Computed values

Q: What does HSE06 on r²SCAN geometries give for a Ga atom (bonded to 6 O; 3.47 Å from the defect) at interstitial H (charge -1; as H on metal; nearest metals In at 1.9 Å, Ga at 2.4 Å, In at 2.6 Å, Ga at 2.9 Å and In at 3.0 Å) in amorphous oxide of In and Ga in the atomic ratio 2:1 (remark: such values missed their lab check; a learned potential made the glass; usually not the lowest form at this charge)?
A: The nuclear quadrupole coupling constant C_Q of ⁷¹Ga is 17.1 MHz.

Task: estimate the HSE06 on r²SCAN geometries result for an In atom (bonded to 4 O; 3.14 Å from the defect) at an O vacancy holding one H (charge -1; as H on metal; the missing O was bonded to 2 Ga and 1 Zn; nearest metals Ga at 1.4 Å, Ga at 1.4 Å, Zn at 1.9 Å, Ga at 3.8 Å and In at 3.8 Å) in a-InGaZnO<sub>4</sub> (low density, 5.24 g/cc) (remark: such values missed their lab check, which had only other elements; a learned potential made the glass; metals trap two of the electrons, and in HSE06 such forms are almost never as stable as charge +1).
Answer: ¹¹⁵In NMR quadrupolar coupling parameter C_Q 238 MHz

Q: What does RPBE//r²SCAN+rVV10 give for hydroxylated wurtzite ZnO(0001) bearing 5.6 μ-OH per nm², after Cl replaced 3.7 OH per nm² (in-plane supercell area: 1.08 nm2) (remark: the polar slab has an unscreened field)?
A: The shift of the vacuum level from the unmodified surface, relative to the potential deep in the slab is 2.25 eV.

Q: What does r2SCAN give for an In atom (neighbours O at 2.13, 2.16, 2.17, 2.19 and 2.34 Å; H at 1.89 Å; nearest metal Ga at 3.24 Å; 1.89 Å from the defect) at interstitial H (charge -1; as H on metal; nearest metals In at 1.9 Å, In at 2.0 Å, Ga at 2.8 Å, Ga at 3.2 Å and In at 3.4 Å) in amorphous oxide of In and Ga in the atomic ratio 3:1 (remark: not checked against measurements; a learned potential made the glass; usually not the lowest form at this charge; without the cell's charged background, about 0.2 eV higher per unit of positive charge; with the core hole its sign may differ)?
A: The ΔE<sub>B</sub>(In 1s, initial state) with respect to the pristine-film In average is -0.35 eV and the initial-state contribution to the In 1s binding energy shift, referenced to the same atom with no defect present is -0.47 eV.

Q: What does r²SCAN+rVV10 give for the reaction AcOH → OAc* + H* (by O-H scission; AcOH = acetic acid) on clean tungsten (110) surface (1.13 nm² periodic slab model)?
A: The q<sub>Bader</sub> of the reacting H atom at the transition state is 0.10 e.

Q: What does r²SCAN-D4//ωB97X-D3(BJ) give for gaseous TiCl2(OEt) (name: dichloro(ethoxo)titanium) (remark: not checked against measurements)?
A: The vertical ionization potential is 7.99 eV, the adiabatic ionization energy (AIE) is 7.74 eV, the vertical electron affinity EA_v is 0.77 eV, the adiabatic electron affinity (AEA) is 1.13 eV and the vertical detachment energy of the anion is 1.57 eV.

Q: What does r²SCAN ΔSCF on r²SCAN+rVV10 geometries give for a C atom (bonded to 3 F, and to Al of the surface) of intact adsorbed CF3 on bare NiAl (110) substrate (adsorbed at a surface density of 1.08 × 10¹⁴ per cm²) (remark: not checked against measurements; at best metastable, as a reacted form is lower)?
A: The C 1s CLS relative to C coordinated to 4 H in an isolated CH<sub>4</sub> molecule, with the pre-adsorption surface work function added is 2.99 eV, the initial-state component of the C 1s XPS chemical shift with respect to C coordinated by 4 H in gaseous CH<sub>4</sub>, after addition of the adsorbate-free substrate's work function is 6.02 eV and the screening contribution to the C 1s binding energy shift with respect to C bound to 4 H in gaseous CH<sub>4</sub>, with the work function of the adsorbate-free surface added is -3.03 eV.

Q: What does LAK with a full core hole on r²SCAN geometries give for an O atom (neighbours Ga at 1.88 Å (which has 5 O), Zn at 1.99 Å (4 O), In at 2.09 Å (5 O)) in amorphous In-Ga-Zn oxide (In:Ga:Zn = 2:1:2) (defect-free, quenched sample 1, 1 eV broadening, energy scale calibrated to ZnO's measured peak) (remark: not checked against measurements; a learned potential made the glass)?
A: The O K-edge absorption intensity at the top of peak 1 of 3 (as a cross section) is 0.85 Mb, the oxygen K-edge photoabsorption cross section at peak 2 of 3 is 0.93 Mb and the O K-edge XAS peak height (absolute cross section, 3rd of 3 peaks) is 0.53 Mb.

Q: What does r²SCAN+rVV10 give for tetragonal (P42/nmc) HfO2 with In on 6.25% of the cation sites and Nb on 6.25% of the cation sites (stress-free, one quasi-random Hf28In2Nb2O64 cell) (remark: the tetragonal cell is distorted, and is tetragonal only on average)?
A: The CN_eff(O) is 3.2 and the average bond length of O is 2.121 Å.

Task: estimate the ωB97X-D3(BJ) result for gaseous RuMeCl2 (name: dichloro(methyl)ruthenium).
Answer: ZPVE 1.046 eV, harmonic frequency of the softest vibrational mode 60 1/cm and max. harmonic vib. freq. 3185 1/cm

Q: What does transition-state theory on HSE06//r²SCAN+rVV10 with r²SCAN+rVV10's prefactor give for a single Cu_ad on Si(111) with all top-layer Si atoms singly F-terminated (remark: the same calculation in r2SCAN+rVV10 missed its lab check on barriers; the adatom is metastable, as it's lower once it enters or rearranges the surface; the program warned about an electronic state; may depend on the cell and k-mesh; an idealized termination; only a scale, as the barrier is under 3 kT)?
A: The surface-diffusion hop rate per path, lowest-barrier direction, 25 °C is 4.2e+11 s⁻¹, the surface-diffusion hop rate per path, lowest-barrier direction, 100 °C is 5.7e+11 s⁻¹, the surface-diffusion hop rate per path, lowest-barrier direction, 250 °C is 8.2e+11 s⁻¹ and the surface-diffusion hop rate per path, lowest-barrier direction, 400 °C is 1e+12 s⁻¹.

Q: What does ωB97M-V//ωB97X-D3(BJ) give for the gas-phase ion-pair formation e⁻ + AsMe2 → AsMe⁺ + CH3⁻ + e⁻ (remark: not checked against measurements)?
A: The thermodynamic threshold (T = 0 K) is 10.97 eV.

Task: estimate the r²SCAN-D4//ωB97X-D3(BJ) result for the gas-phase dissociative electron attachment e⁻ + C4F10 → n-C4F9⁻ + F (parent molecule: decafluorobutane) (remark: not checked against measurements).
Answer: thermodynamic threshold (T = 0 K) 3.29 eV

Task: estimate the r2SCAN result for IrYSi<sub>3</sub> (I4mm, no. 107) (r2SCAN-relaxed structure).
Answer: ρ₀λ product along a (constant mean free path approximation) 21.1 ×10⁻¹⁶ Ω m², product of bulk resistivity and electron mean free path for current along c, with constant mean free path 18.3 ×10⁻¹⁶ Ω m² and ρ·λ (constant-MFP model, with ρ taken as 3/Tr σ) 20.1 ×10⁻¹⁶ Ω m²

Q: What does r²SCAN ΔSCF on r²SCAN+rVV10 geometries give for a Mg atom (bonded to 6 C, and to 2 O of the surface) of intact adsorbed MgCp2 on hydroxylated m-HfO<sub>2</sub>(-111) with terminal and bridging OH coverages of 2.3 and 2.3 nm⁻² (adsorbed at a surface density of 0.76 × 10¹⁴ per cm²) (remark: its lab check passed, but had no case like this; partly dissociated, with a bond stretched by over 18%; its calibration, in a metal, may not carry over)?
A: The Mg 2p3/2 BE (vs. E<sub>vac</sub> of the adsorbate-free surface, one-point calibration to experiment) is 55.40 eV.

Task: estimate the r²SCAN+rVV10 result for the reaction O-H* + MoOCl4 → O-MoOCl3* + HCl on amorphous MoO<sub>3</sub> surface bearing 4.1 OH groups per square nanometer, a model of the native oxide on Mo metal (1.46 nm² periodic slab model) (remark: one patch of a glass that a learned potential made).
Answer: bond distance of the new Mo-O bond in the final state 1.94 Å

Q: What does a collision-limit estimate on PBE0-D3(BJ) give for the gas-phase reaction La(iPr-amd)3 → La(iPr-amd)2 + iPr-amd (iPr-amd: N,N'-diisopropylacetamidinato) (remark: not checked against measurements; the functionals disagree widely)?
A: The log₁₀ of the upper-bound high-pressure-limit rate coefficient in s⁻¹ at 200 °C is -28.6, the log₁₀ of the upper-bound high-pressure-limit rate coefficient in s⁻¹ at 300 °C is -19.7 and the log₁₀ of the upper-bound high-pressure-limit rate coefficient in s⁻¹ at 400 °C is -13.5.

Task: estimate the LDA result for Ca-doped wurtzite ZnO with Ca on 8.33% of cation sites ((0001)-oriented film at +2% biaxial strain, single Zn<sub>44</sub>Ca<sub>4</sub>O<sub>48</sub> special quasirandom structure) (remark: not checked against measurements).
Answer: kt² 17.8 %

Task: estimate the optB88-vdW//rev-vdW-DF2 result for the loss of one H atom from adsorbed CCCCHO to the Ru(10-11) surface, leaving CCCCO* and H* (remark: the same calculation in rev-vdW-DF2 missed its lab check).
Answer: activation energy (E<sub>a</sub>) relative to the adsorbed reactant state 0.87 eV

Task: estimate the HSE06 result for interstitial Cu in 2H-WS2 (P63/mmc) (with the pure elements as reservoirs) (remark: a lower state may be missing; not checked against measurements).
Answer: defect formation energy at mid-gap 1.30 eV, defect charge state q (E<sub>F</sub> at midgap) 1 e and formation energy E<sub>f</sub> of the defect with charge +1 for a Fermi level at the top of the valence band 0.51 eV

Q: What does ωB97M-V//ωB97X-D3(BJ) give for the gas-phase dissociation BH2(OH2)⁻ (in loosely held pieces) → BH(OH2)⁻ (as loosely held pieces) + H (remark: not checked against measurements)?
A: The dissociation energy at 0 K is 3.66 eV.

Q: What does PBEsol give for the perovskite modification of DyAlO<sub>3</sub> (stress-free Pnma structure, pseudocubic axes a ≤ b ≤ c, single domain, 0 K, constant strain)?
A: The lowest principal value of the static dielectric constant κ is 16.0, the second-largest principal static dielectric constant is 16.3 and the maximum principal static relative permittivity is 17.8.

Q: What does transition-state theory on rev-vdW-DF2//r²SCAN+rVV10 give for the reaction O-H* + Hf(MeCp)2Me2 → O-Hf(MeCp)Me2* + MeCpH (Hf(MeCp)2Me2 = dimethylbis(methylcyclopentadienyl)hafnium) on amorphous Ta2O5 with 4.7 OH per nm² (1.27 nm² cell, gas at 10 Pa) (remark: this method missed its lab check on sticking probabilities; one patch of a glass that a learned potential made; the slab has a lower form; with estimated vibrations)?
A: The log10 of the rate constant from the adsorbed state in s⁻¹ at 250 °C is 1.1.

Task: estimate the r²SCAN+rVV10 result for polar Pca2₁ Hf<sub>0.5</sub>Zr<sub>0.5</sub>O<sub>2</sub> with cation-site Gd and anion-site F fractions of 3.12% and 1.56% respectively (unstressed, one Zr<sub>16</sub>Hf<sub>15</sub>GdO<sub>63</sub>F SQS, uniform polarization inversion, polar → tetragonal → reversed polar) (remark: 4f levels left out).
Answer: transition-state volume per cation 33.81 Å^3 and calculated electronic band gap (at the transition state) 4.82 eV